HSEsol run on TiSSe, sheet (remark: doubtful) finished: electron affinity = 5.55 eV
HSE06 hybrid DFT run on GeSe, sheet finished: electron affinity = 3.26 eV
PBEsol+SOC run on PtSe2, sheet finished: electron affinity = 4.34 eV
DFT (PBE) run on ordered GaTe0.5Se0.5, freestanding sheet (remark: doubtful) finished: electron affinity = 3.86 eV